{"formula": "diamond cubic Si", "case": "substitutional Br dopant, charge +1", "xc": "HSE06", "remark": "rough, as its electronic state depends on the k-points", "Br–Si interatomic distance (4 closest Si neighbours) [Å]": 2.70, "longitudinal force constant Φ_L(Br–Si) for the 4 Si atoms nearest to Br [eV/Å²]": -0.1}